Q: What does DFT (r2SCAN) give for CoCu21Ge3 in Cmcm?
A: The bulk modulus is 153 GPa.

Q: What does r²SCAN+rVV10 give for CsRbSn2I6 in Pmn21?
A: The bulk modulus is 15 GPa.

Task: estimate the DFT (r2SCAN) result for tetragonal CsLaIr4Ge2Si2 in P4/mmm.
Answer: bulk modulus 71 GPa

Task: estimate the DFT (r2SCAN) result for triclinic Ti4SnO10 in P-1.
Answer: bulk modulus 196 GPa

Q: What does DFT (r2SCAN) give for cubic CoNi6Ge in Fm-3m?
A: The bulk modulus is 214 GPa.

Task: estimate the DFT (r2SCAN) result for orthorhombic Rh2AlB2 in Cmmm.
Answer: bulk modulus 231 GPa

Task: estimate the DFT (r2SCAN) result for trigonal NaTh2S3 in P-3m1.
Answer: bulk modulus 63 GPa

Q: What does DFT (r2SCAN) give for monoclinic BeInAlSiN4 in Pc?
A: The bulk modulus is 197 GPa.

Task: estimate the DFT (r2SCAN) result for cubic Mn8CoNi3Al4 in P-43m.
Answer: bulk modulus 107 GPa

Task: estimate the DFT (r2SCAN) result for tetragonal Hf2PdN in P4/nmm.
Answer: bulk modulus 198 GPa

Task: estimate the r²SCAN+rVV10 result for trigonal Pb2MgCl6 in P-3.
Answer: bulk modulus 21 GPa

Q: What does DFT (r2SCAN) give for orthorhombic Ba2CdSnO5 in Ima2?
A: The bulk modulus is 96 GPa.

Q: What does r²SCAN+rVV10 give for GdSc22CrTe12S24 in Pmm2?
A: The bulk modulus is 56 GPa.

Task: estimate the r²SCAN+rVV10 result for tetragonal CuAl4P7 in I41/a.
Answer: bulk modulus 90 GPa

Task: estimate the r²SCAN+rVV10 result for TiSn3O8 in P2/c.
Answer: bulk modulus 211 GPa

Task: estimate the DFT (r2SCAN) result for CeMn26Co27 in Pm-3m.
Answer: bulk modulus 195 GPa

Task: estimate the DFT (r2SCAN) result for hexagonal MgBeSi2C3 in P63/mmc.
Answer: bulk modulus 186 GPa

Q: What does DFT (r2SCAN) give for trigonal Ca5Ta4O15 in P321?
A: The bulk modulus is 158 GPa.

Q: What does r²SCAN+rVV10 give for triclinic Na5Li(C2O4)3 in P-1?
A: The bulk modulus is 45 GPa.

Task: estimate the r²SCAN+rVV10 result for triclinic GdAg8In7Te12Se4 in P1.
Answer: bulk modulus 43 GPa

Q: What does DFT (r2SCAN) give for MoSn15Ge31Si16N in P1?
A: The bulk modulus is 68 GPa.

Task: estimate the DFT (r2SCAN) result for cubic Dy3ScS6 in Ia-3.
Answer: bulk modulus 71 GPa

Task: estimate the DFT (r2SCAN) result for high-temperature clinoenstatite (magnesium metasilicate) in C2/c.
Answer: bulk modulus 120 GPa
Experiment gives it a bulk modulus of 104 GPa (clinoenstatite HP-C2/c, high-pressure phase).

Task: estimate the DFT (r2SCAN) result for CuZnSc2GaO6 in P2/m.
Answer: bulk modulus 168 GPa

Q: What does r²SCAN+U give for tetragonal NiSb2O4 in P42/mbc?
A: The bulk modulus is 65 GPa.

Task: estimate the DFT (r2SCAN) result for cubic La4AlTe3 in Pm-3m.
Answer: bulk modulus 54 GPa

Task: estimate the DFT-PBEsol result for trigonal Ni3Al2Si in P-3m1.
Answer: bulk modulus 188 GPa

Q: What does DFT (r2SCAN) give for CsRbMg2P2 in P4/nmm?
A: The bulk modulus is 25 GPa.

Task: estimate the DFT (r2SCAN) result for monoclinic AuCrTe4 in P21/c.
Answer: bulk modulus 49 GPa

Task: estimate the DFT (r2SCAN) result for Cu21W11Se2S42 in C2.
Answer: bulk modulus 22 GPa

Task: estimate the r²SCAN+rVV10 result for monoclinic NiSnF8 in C2/m.
Answer: bulk modulus 36 GPa

Task: estimate the DFT (r2SCAN) result for monoclinic Rb3Bi2(PO4)3 in C2/c.
Answer: bulk modulus 47 GPa